Computed values

Crystal	Case	Method	Remark	Ground-state q$_{Bader}$(Hf) [e]	Q$_{Bader}$ of Hf (final state, incl. core-hole charge) [e]	Extra electrons in the adsorbate's Bader volumes with the core hole relative to the ground state (overestimate of charge transfer)
hydroxylated monoclinic HfO$_{2}$(-111) surface (2.3 terminal OH/nm², 2.3 bridging OH/nm²)	Hf atom (bonded to 4 N and C, and to 2 O of the surface) of intact adsorbed Hf(NEtMe)4, areal coverage of 0.76 per square nanometer	r2SCAN on r2SCAN+rVV10 geometries	-	2.47	2.45	0.28
α-cristobalite SiO$_{2}$(101) with 4.9 Q³ silanols/nm²	Hf atom (in Cl3H2HfO3Si; bonded to O and 3 Cl, and to O of the surface) of the adsorbed product of the step Si-O-H* + HfCl4 → Si-O-HfCl3* + HCl (earlier: SiCl4 binds at O-H and loses Cl as HCl, then H2O replaces the grafted group's Cl with OH, releasing HCl (three times)), areal coverage of 0.61 per square nanometer	r2SCAN on r2SCAN+rVV10 geometries	the product may have lower forms	2.47	2.53	0.13